| Compound | Method | Remark | Segregation energy relative to the most stable site in bulk Rh (negative = favourable) [eV] |
|---|---|---|---|
| Ta diffusion along the fcc-Rh (001) Σ5 twist grain boundary | DFT (PBEsol) | the same calculation in r2SCAN missed its lab check | -0.19 |